Simulation summary

Task: estimate the r2SCAN-L result for tetragonal Zr2NbCN2 (I4/mmm, no. 139) (remark: doubtful: it includes the strain energy of another functional's geometry).
Answer: formation energy -1.46 eV per atom

Q: What does DFT-LDA give for Ni substituting for Si in Ir2Si (Pnma) (1 in 8)?
A: The density of states within about 0.4 eV of the Fermi level is 0.610 states/eV per atom.

Task: estimate the HSE06 hybrid DFT result for rhombohedral Ge6SiC(11-20) (R3m, no. 160) (9.5 Å film).
Answer: theoretical smallest direct gap 0.456 eV

Task: estimate the PET-OMat-S (machine-learned potential) result for orthorhombic Ca2Fe2P2CN (Imma, no. 74).
Answer: bulk modulus 119 GPa

Q: What does EV93 give for Pd6Au3In2Sb (Immm)?
A: The theoretical band gap is 0.00 eV.

Q: What does r2SCAN+D4 give for the neutral Na vacancy (V_Na) in tetragonal CsRbNa2S2 (P4mm, no. 99) (48-atom cell) (remark: doubtful: the moment doesn't fit the electron count, so bands are partly filled on this k-mesh)?
A: The net spin moment of the cell is 0.633 μB and the largest spin moment on one atom is 0.108 μB.

Task: estimate the DFT (PBEsol) result for Ta substituting for Ge in A15 Nb3Ge (Pm-3n) (1 in 8).
Answer: density of states within about 0.4 eV of the Fermi level 0.954 states/eV per atom

Q: What does HISS give for orthorhombic TaW3Mo4 (Immm, no. 71)?
A: The theoretical band gap is 0.00 eV.

Q: What does TM give for the neutral Sc vacancy (V_Sc) in tetragonal SrScAs (P4/nmm, no. 129) (48-atom cell, from the pure elements) (remark: doubtful: it includes the strain energy of another functional's geometry)?
A: The formation energy is 1.05 eV.

Task: estimate the r2SCAN meta-GGA result for a Br-on-F substitution (Br_F) (2-fold site) in tetragonal Rb2TiF5 (P4/mmm, no. 123) (1 in 20).
Answer: mean distance from the doped site to its 2 nearest neighbours 2.660 Å and change in volume per atom 10.04 %

Q: What does r2SCAN+SOC give for hexagonal Sr2NiCuAs2 (P-6m2, no. 187) (remark: doubtful)?
A: The density of states within about 0.4 eV of the Fermi level is 0.374 states/eV per atom.

Task: estimate the DFT-LDA result for a Cd-on-Sn substitution (Cd_Sn) (10-fold site) in hexagonal Pt2Sn3 (P63/mmc, no. 194) (16.7% Cd).
Answer: density of states within about 0.4 eV of the Fermi level 0.326 states/eV per atom